When CuNi9O10 (space group P-1) is calculated with r2SCAN+U, the enthalpy of formation is -1.17 eV/atom.

We ran DFT (r2SCAN) on Ag2Ga2Bi (space group I4/mmm) and found that its Bi 6s PDOS per atom integrated over occupied states is 1.9, its normalized first moment of the occupied Bi 6s projected density of states about E_F is -10.81 eV, its Bi 6p PDOS per atom integrated over occupied states is 3.3 and its normalized first moment of the occupied Bi 6p projected density of states about E_F is -2.73 eV.